DFT results

r²SCAN predicts that Ca2Rh2ZnSn3 (space group Cm) has a ⟨q_Bader⟩(Ca) of 1.38 e, a ⟨q_Bader⟩(Rh) of -1.19 e, a ⟨q_Bader⟩(Zn) of -0.02 e and a ⟨q_Bader⟩(Sn) of -0.12 e.